ωB97M-V//r2SCAN+rVV10 with a CCSD(T) cluster correction run on α-cristobalite SiO2(101) with single silanols (one OH per surface Si) at 4.9 per nm², reaction O-SiH3* + H2O + H2O → O-SiH2(OH)* + H2 + H2O (co-reactant's ligand exchange; following O-H* + SiH3(NiPr2) → O-SiH3* + HNiPr2; the grafted Si is bonded to one O of the surface), surface supercell of 1.63 nm² (remark: r2SCAN+rVV10 missed its lab check on barriers; a higher saddle may lie on the way) finished: barrier height referenced to the adsorbed state = 1.55 eV, ETS − E(separated reactants) = 0.27 eV, reverse activation barrier measured from the adsorbed final state = 1.99 eV
transition-state theory on rev-vdW-DF2//r2SCAN+rVV10 run on bare Mo(110), bis(ethylbenzene)molybdenum adsorbed on a full inhibitor layer of butylphosphonic acid (bound by BuPO3H2 → PC4H10O3* + ½ H2; 5.9 per nm²), less one molecule per cell,, 1.54 nm² cell, gas at 10 Pa (remark: not checked against measurements; the reference layer relaxed to a lower form; with estimated vibrations) finished: log10 of the equilibrium site occupancy (fraction of sites) by the intact molecule at 250 °C, neglecting reactions = -11.0
r2SCAN + a wind-force scattering model run on cubic Al (Fm-3m, no. 225), exchange of a solute Ta atom with a neighboring Al vacancy, jump vector (0, 0.5, 0.5) in fractional coordinates, jump length 2.83 Å (remark: this method missed its lab check) finished: electron-wind parameter K = ρZ_wind for I ∥ jump vector, counted negative when the wind drives the atom along the electron flow = -1132 uOhm cm
r²SCAN run on wurtzite AlN with In on 25% of the cation sites, with the dopants confined to every second basal plane, stress-free, Al36In12N48 cell (remark: the same calculation in r2SCAN+rVV10 missed its lab check) finished: electronic dielectric constant in the basal plane = 4.77, εzz^∞ (z ∥ c) = 5.01
transition-state theory on r2SCAN+rVV10 run on amorphous Al2O3 with 7.2 OH/nm², reaction [C6H6N]* + MoOF4 → F* + [C6H6N]MoOF3 at a full inhibitor layer of aniline (bound by aniline + OH* → C6H6N* + H2O; 4.5 per nm²), less one molecule per cell,, 1.11 nm² slab cell, gas phase at 10 Pa (remark: not checked against measurements; from a constrained structure, not a true saddle; in the adsorbed product the ligand only bridges to the surface; its electronic state is in doubt; one patch of a glass that a learned potential made; the slab has a lower form; with estimated vibrations) finished: log10 kr (reverse reaction, kr in s⁻¹) at 400 °C = 11.2
LAK on r2SCAN geometries run on InGaZnO4 (amorphous, low density, 5.24 g/cm³), O atom (bonded to 2 Ga and 1 Zn; 2.81 Å from the defect) at interstitial H (charge +1; as a hydroxyl; nearest metals In at 2.6 Å, Zn at 2.6 Å, Ga at 2.7 Å, In at 2.8 Å and Zn at 2.8 Å) (remark: such values missed their lab check; a learned potential made the glass; the sign means little, as η is near 1) finished: ¹⁷O C_Q = -3.54 MHz
optB88-vdW//rev-vdW-DF2 run on reaction CHNC(CH3)NC* + O* → CNC(CH3)NC* + OH* on the Ru(10-15) surface (remark: not checked against measurements) finished: ΔE_rxn (species adsorbed separately) = -0.06 eV
r2SCAN+rVV10 run on amorphous Si3N4 with surface densities of 4.3 NH2 and 4.3 NH per nm², reaction Mo(cht)(CO)3 → Mo(cht)(CO)2* + CO (Mo(cht)(CO)3 = tricarbonyl(cycloheptatriene)molybdenum) at a full inhibitor layer of butanal (bound by butanal → C4H8O*; 0.9 per nm²), supercell area of 1.16 nm² (remark: an unconfirmed saddle; one patch of a glass that a learned potential made; the slab has a lower form) finished: length of the reacting Mo–N bond in the transition-state structure = 2.45 Å, length of the reacting Mo–C bond in the transition-state structure = 2.46 Å